Calculated properties

Q: What does rev-vdW-DF2 give for the reaction Ru(MeCp)2* → Ru(MeCp)* + (MeCp)* on Ru(0001) precovered with 7.5 O per nm² (1.59 nm² cell) (remark: this method missed its lab check on clean surfaces' barriers; DFT didn't follow the whole path)?
A: The activation energy from the adsorbed reactant is 1.92 eV and the energy of the activated complex relative to the reactant in the gas phase is 0.54 eV.

Q: What does optB88-vdW//rev-vdW-DF2 give for the reaction Rh(MeCp)(chd)* → Rh(cyclo[C(CH2)CHCHCHCH])(chd)* + H* on Rh(100) (chd: 1,3-cyclohexadiene) (remark: the same calculation in rev-vdW-DF2 missed its lab check; an adsorbed state has a lower form, perhaps behind a barrier)?
A: The activation energy from the adsorbed reactant is 0.42 eV.